Calculated properties

compound	symmetry	case	theory	remark	result
slab model of the orthorhombic Pca21 HfO₂ (111) surface (free-standing, 4 cation layers)	-	polar axis [001], coverage of 4 H₂O per 45 Å² on each face, with 1 H⁺ per 45 Å² shifted from the positive face to the negative face	r2SCAN+rVV10	not checked against measurements	polar displacement in the film's middle as a share of the bulk's (along the bulk's direction) 102 %; polar displacement of the cations relative to the anions in the film's middle (in-plane magnitude) 0.229 Å; polar displacement of the cations relative to the anions in the film's middle (toward the positive face) 0.182 Å
NZr	Fm3̄m, #225	point defect Sn_{N}	optB86b-vdW on r2SCAN geometries	not checked against measurements	solution energy (against bulk Sn and N2) 10.06 eV
a-SiCN:H with 21 at.% H (modeled as Si₄₆N₃₂C₂₆H₂₈)	-	reaction Si-C + H2O → Si-OH + H-C of one molecule with one Si-C bond, typical-bond average, N = 3	PBE0-D3(BJ) on r2SCAN+rVV10 geometries	barely checked against measurements; the glass is a bond-switching model; this glass's gap and easiest reactions may be those of defects; probably about 0.2 eV too low, to judge by coupled cluster on molecules; many such bonds gave no path	transition-state energy (relative to the free gas and the empty glass) 1.57 eV
the gas-phase dissociative electron attachment e⁻ + Ti(OiPr) → Ti⁻ + OiPr	-	-	PBE0-D3(BJ)//ωB97X-D3(BJ)	not checked against measurements; a ground state's spin is unsure	thermochemical threshold energy at 0 K 3.82 eV
C₄H₄NO₂⁻ in aqueous solution	-	singlet; ligand, in any protonation state: succinimidate	ωB97M-V/SMD//B3LYP-D4 with no outer waters	-	HOMO energy -9.296 eV; LUMO energy (may be a diffuse state) 1.234 eV; continuum solvation energy -280.3 kJ/mol; dipole moment (about the center of mass) 8.16 D
bare Ru(0001) slab	-	reaction Si(nBu)(OH)3 → C4H11O3Si* + H* (by O-H scission; Si(nBu)(OH)3 = butyltrihydroxysilane), cell footprint 1.01 nm²	r2SCAN+rVV10	-	Bader charge of the reacting O atom at the transition state -1.40 e; Bader charge of the reacting H atom at the transition state 0.18 e
the gas-phase dissociative ionization e⁻ + POCl → PCl + O⁺ + 2 e⁻	-	-	CCSD(T)//ωB97X-D3(BJ)	not checked against measurements	thermochemical threshold energy at 0 K 19.99 eV
gas-phase reaction Ti(OEt)4 + H2 → TiH(OEt)3 + EtOH	-	-	transition-state theory on r2SCAN-D4//PBE0-D3(BJ)	not checked against measurements; the saddle lies below the separated products	log10 of the rate per molecule in s⁻¹ under 100 Pa of the co-reactant (200 °C) -11.1; log10 of the rate per molecule in s⁻¹ under 100 Pa of the co-reactant (300 °C) -8.5; log10 of the rate per molecule in s⁻¹ under 100 Pa of the co-reactant (400 °C) -6.7
Nb	Im3̄m, #229	one hydrogen atom captured by a single vacancy, equilibrium vacancies, 1 bar H₂, compound formation excluded	r2SCAN+rVV10 on rescaled r2SCAN geometries	not checked against measurements	log10 of the solubility in H atoms per host atom (100 °C) -30.5; log10 of the solubility in H atoms per host atom (400 °C) -18.0; log10 of the solubility in H atoms per host atom (800 °C) -12.1
gas-phase dissociative ionization e⁻ + GeMe2(SiH3) → GeMe(SiH3)⁺ + CH3 + 2 e⁻	-	-	B2GP-PLYP-D3(BJ)//ωB97X-D3(BJ)	not checked against measurements	thermochemical threshold energy at 0 K 9.87 eV
Cu(Me-amd) adsorbed on Cu(111)	-	Me-amd: N,N'-dimethylacetamidinate	detailed balance with unit sticking on RPBE//rev-vdW-DF2	the same calculation in rev-vdW-DF2 missed its lab check on binding energies	log10 of the desorption rate constant in s⁻¹ (200 °C) 5.0; log10 of the desorption rate constant in s⁻¹ (300 °C) 7.5; log10 of the desorption rate constant in s⁻¹ (400 °C) 9.3
α-cristobalite SiO2(101) with 4.9 single silanols per nm²	-	adsorbed product of the step O-HfI3* + NH3 → O-HfI2(NH2)* + HI (earlier: HfI4 binds at O-H and loses I as HI), coverage 0.61 per nm²	r2SCAN on r2SCAN+rVV10 geometries	the product may have lower forms	shift of the vacuum level by the adsorbate (relative to the adsorbate-free surface) 0.17 eV
rutile cell of 8 TiO₂ formula units in which silicon replaces 1 of the titanium atoms	-	(110) thin film strained to match SnO₂ in plane, space group P1, a ≤ b in the ideal rutile setting	r2SCAN+rVV10	this method missed its lab check; for one orientation of the dopants; the cell is polar, so this may be a frozen ferroelectric's response; r2SCAN+rVV10 missed a lab check of how strain shifts anatase's soft mode; undoped rutile TiO2 comes out much too soft	soft-mode frequency along a 76 cm-1; soft-mode frequency along b 108 cm-1; soft-mode frequency along c 76 cm-1; soft-mode share of the ionic permittivity along a 0.19; soft-mode share of the ionic permittivity along b 0.11; soft-mode share of the ionic permittivity along c 0.24
silicon vacancy near the interface between SiO₂ and Si(001) in model 3	-	0.6 Å deep in the Si from interface 2, site with 2 O and 2 Si bonds	r2SCAN	one site in one model; includes a wider rearrangement of the stack; not converged with the cell's size; the same calculation in HSE06 missed its lab check	effective correlation energy U (charge +1) 1.39 eV; effective correlation energy U (charge 0) 1.56 eV; effective correlation energy U (charge -1) -0.75 eV
gas-phase ion-pair formation e⁻ + In(C5Me5) → In⁺ + C5Me5⁻ + e⁻	-	-	B2GP-PLYP-D3(BJ)//ωB97X-D3(BJ)	not checked against measurements	thermochemical threshold energy at 0 K 7.50 eV
bare W(110)	-	tetrakis(dimethylamido)hafnium adsorbed on a full inhibitor layer of 1,3-diisopropylimidazol-2-ylidene (bound by IiPr → C9H15N2* + ½ H2; 1.3 per nm²), less one molecule per cell,, 1.48 nm² cell	r2SCAN+rVV10	not checked against measurements	molecular adsorption energy (negative if bound) -2.89 eV
the gas-phase ion-pair formation e⁻ + Rh(OMe) → Rh⁺ + OCH3⁻ + e⁻	-	-	PBE0-D3(BJ)//ωB97X-D3(BJ)	not checked against measurements; an atom's spin-orbit lowering may be too small	thermochemical threshold energy at 0 K 8.53 eV
gaseous Se(iPr)Cl	-	name: chloro(isopropyl)selenium	ωB97X-D3(BJ)	-	Se-C distance (center to ligand) 1.951 Å; Se-Cl distance 2.160 Å; C-Se-Cl angle 98 degrees
δ-HfN	-	-	r2SCAN	not checked against measurements	ballistic conductance per area (across the (001) plane) 1.07 ×10¹⁵ S/m²; ballistic conductance per area (across the (110) plane) 1.16 ×10¹⁵ S/m²; ballistic conductance per area (across the (111) plane) 1.19 ×10¹⁵ S/m²; ballistic conductance per area (mean over all planes) 1.14 ×10¹⁵ S/m²
wurtzite AlN doped with O (6.25% of anion sites), charge-compensated by cation vacancies (2.08% of cation sites)	-	(0001) film, ε_biaxial = +3%, Al₄₇N₄₅O₃ per cell	LDA	not checked against measurements	longitudinal sound speed along c at open circuit 9.93 km/s
gaseous Mo(NtBu)2Cl	-	name: bis(tert-butylimido)chloromolybdenum	ωB97M-V without VV10//ωB97X-D3(BJ)	not checked against measurements	mean static electronic polarizability 26.7 Å³
one H sitting in an O vacancy of amorphous In-Zn oxide having In:Zn = 2:1	-	defect charge +1, H bridging two In at 1.81 and 2.12 Å, H to nearest O 2.76 Å	r2SCAN	a learned potential made the glass; this method's wavenumbers just missed their lab check	highest harmonic wavenumber of H 1489 cm-1; Bader charge of H -0.41 e
Au	Fm3̄m, #225	Zr_Au at the (111) intrinsic stacking fault	PBEsol on rescaled r2SCAN geometries (VASP)	not checked against measurements	segregation energy (on the site nearest the fault plane, negative if bound) 0.030 eV; segregation energy (on the lowest site near the fault, negative if bound) -0.001 eV
a shorted capacitor of wurtzite Al0.75Sc0.25N (0001) between Mo(110) electrodes	-	8 cation planes thick, ordered alloy with zigzag chains of the rarer cation, bcc Mo strained to fit the film, abrupt single-domain model	r2SCAN+rVV10	this method missed its lab check; the electrode is strained by up to 6.3%; includes any change in the interface's bonding	change in the electron barrier on polarization switching (pointing away from the electrode minus toward it) -0.81 eV; change in the electron barrier on polarization switching (pointing away from the electrode minus toward it, scaled to a thick film) -0.77 eV; effective screening length -0.029 Å